Simulation summary

r2SCAN run on Mg4In3(112) surface (space group Immm) finished: surface energy = 0.59 J/m²